compound, system, method, remark, result
"F adsorbed on clean Rh(100), coverage 7.0 nm⁻²", "reaction HF(g) → F(surface) + 1/2 H2(g), lateral cell area of 1.15 nm²", rev-vdW-DF2//r²SCAN+rVV10, r2SCAN+rVV10 missed its lab check, average ΔE of reaction over the coverage range from zero to the present coverage -0.09 eV
"clean (2×2) adatom-reconstructed Si(111) surface, with rest atoms, after uptake of 7.8 Br atoms/nm²", "reaction HBr(g) → Br(surface) + 1/2 H2(g), lateral cell area of 1.53 nm²", r²SCAN+rVV10, "this method missed its lab check on metals; a rebuilt layer, which a real surface needn't reach", average ΔE of reaction over the coverage range from zero to the present coverage -1.82 eV
"initially bare Ru(0001), after adsorbing 1.3 I per nm²", "reaction I(g) → I(surface), 0.76 nm² cell", r²SCAN+rVV10, this method missed its lab check, average ΔE of reaction over the coverage range from zero to the present coverage -3.80 eV
"diamond (100) surface, initially bare with (2×1) symmetric dimers, with 15.8 × 10¹⁴ Cl atoms/cm² adsorbed", "reaction 1/2 Cl2(g) → Cl(surface), lateral cell area of 1.01 nm²", HSE06//r²SCAN+rVV10, "r2SCAN+rVV10 missed its lab check on metals; a rebuilt layer, which a real surface needn't reach; r2SCAN+rVV10's magnetism here may be an artefact", average ΔE of reaction over the coverage range from zero to the present coverage -0.75 eV; mean ΔE_rxn from 11.9 nm⁻² up to this coverage 0.59 eV
"GaN(0001) surface with 3/4 ML NH₂ and 1/4 ML NH₃ atop Ga, after substitution of Cl for 1.0 NH₂ per nm²", "reaction NH2(surface) + HCl(g) → Cl(surface) + NH3(g), lateral cell area of 1.05 nm²", RPBE//r²SCAN+rVV10, not checked against measurements; the polar slab has an unscreened field, average ΔE of reaction over the coverage range from zero to the present coverage -1.26 eV
bare SrO-terminated tetragonal SrTiO₃(001) after adsorption of 14.9 HCl per nm², "reaction HCl(g) → HCl(surface, split or whole), lateral cell area of 1.21 nm²", r²SCAN+rVV10, "not checked against measurements; a lower structure may exist; a rebuilt layer, which a real surface needn't reach", average ΔE of reaction over the coverage range from zero to the present coverage -1.51 eV; mean ΔE_rxn from 9.9 nm⁻² up to this coverage -1.00 eV